r2SCAN meta-GGA predicts that an epsilon-Al₈Fe₅(211) slab (outermost layer a half-occupied layer of Al, subsurface 2 Al and 2 Al and, on the other side, outermost layer a half-occupied layer of Al, subsurface FeAl) has a mean surface excess energy per unit area of 1.72 J/m² and an average of the principal surface stresses (mean of both faces, tension positive) of 2.1 N/m. r2SCAN with HSE06 band edges predicts that potassium-site barium (BaK) in tetragonal Be₂Na₄K₂O₅ (P4₂/mnm, tetragonal) (in the growth that favours it most) (remark: further charges may be stable) has a defect formation energy at mid-gap of -0.32 eV. r2SCAN+rVV10 predicts that a tetragonal YbCs₂Cl₄(110) slab (I4/mmm, tetragonal) (outermost layer a half-occupied layer of Cl, subsurface Cs₂YbCl₂) has an outward relaxation of surface Cl atoms relative to the slab center of -0.06 Å. HSE06 hybrid DFT gives a triclinic CoC₈O₄F₄·4H₂O(11̄0) slab (P1̄, triclinic) (outermost layer H, subsurface OH, a half-occupied layer of O, H and F, from the bulk band edges) an ionization energy of 6.92 eV. r2SCAN+rVV10 predicts that an orthorhombic InLa₃Te₆(110) slab (Cmc2₁, orthorhombic) (outermost layer Te, subsurface LaTe) has an isotropic surface stress f (tensile positive) of 0.3 N/m. HSE06 hybrid DFT gives the (0001) surface of BaTa2O3(PO4)2 (R-3m) (ending in half a plane of Ba over O, from the bulk band edges) an electron affinity of 1.66 eV. HSE06 hybrid DFT gives the (102) surface of LaCuOS (P4/nmm) (ending in CuO over LaS, from the bulk band edges) an electron affinity of 1.56 eV. r2SCAN+rVV10 predicts that a random solid solution of Cd₀.₈₈₆Mg₀.₁₁₄Se (P6₃mc, hexagonal) has an E_mix of 1.1 meV atom⁻¹, a ΔH_mix/[x(1 − x)] of 0.022 eV per shared site, a mass density of 5.35 g/cm3 and a (V − V_Vegard)/V_Vegard of 0.0 %.